DFT results

r2SCAN meta-GGA gives ScAlGa6O12 (P1) a hole mass (harmonic mean over directions) of 4.639 m_e. GGA-PBEsol predicts that YLuSc2O6 (R3) (remark: doubtful) has a hole mass (harmonic mean over directions) of 1.903 m_e. r2SCAN meta-GGA predicts that ordered Sc0.6In0.2Ga0.2N (R3m) has a hole mass (harmonic mean over directions) of 0.610 m_e and an energy of mixing from Sc3In2N5 and Sc3Ga2N5 in the R-3m structure of 11.50 meV/atom. GGA-PBEsol predicts that Mg2SnSiN4 (I-4) has a hole mass (harmonic mean over directions) of 1.070 m_e. DFT-LDA gives a two-dimensional (2D) nanosheet of β-GaSe (1 layer) a hole mass (harmonic mean over directions) of 2.844 m_e. GGA-PBE gives SnSi2C3 (Imm2) a hole mass (harmonic mean over directions) of 0.584 m_e, a shear modulus (Hill average) of 142.0 GPa, a Young's modulus (Hill average) of 336.9 GPa, a Poisson's ratio (Hill average) of 0.186 and a Vickers hardness (empirical estimate) of 21.44 GPa. GGA-PBEsol gives NaLiCO3 (C2/m) (remark: doubtful) a hole mass (harmonic mean over directions) of 2.394 m_e. PBE+D3 predicts that Sb2Se2Te (R-3m) has a hole mass (harmonic mean over directions) of 0.199 m_e.